Calculated properties

With DFT-r2SCAN, we obtain for bromine diffusion along the Σ5 (310)[001] symmetric tilt grain boundary in fcc rhodium (remark: this method missed its lab check) an energy of the substitutional Br above the most stable state of Br there of 0.00 eV, an energy of the pair of substitutional Br and a vacancy on Rh sites above the most stable state of Br there of 0.32 eV and an energy of the Br interstitial or interstitialcy above the most stable state of Br there of 0.72 eV.